First-principles data

A Zn atom (neighbours O at 1.94, 1.96 and 2.02 Å; H at 1.73 Å; nearest metal Zn at 2.89 Å; 1.73 Å from the defect) at an O vacancy holding two H (charge +2; as one H on metal and a hydroxyl; the missing O was bonded to 4 Zn; nearest metals Zn at 1.9 Å, Zn at 2.0 Å, Zn at 2.4 Å, Zn at 2.7 Å and Zn at 3.5 Å) in amorphous Ga-Zn oxide (Ga:Zn = 1:5) was studied in LAK ΔSCF on r2SCAN geometries (remark: not checked against measurements; a learned potential made the glass; without the cell's charged background, about 0.2 eV higher per unit of positive charge), where its zinc 2p core-level binding energy minus its mean value in the film without defects equals 0.31 eV.
Within dielectric-dependent range-separated hybrid r2SCAN, Mg adsorbed on free-standing single-layer 2H-MoTe2 is found to have a most positive stable charge state of 1 e and a minimum stable charge state of 0.00 e.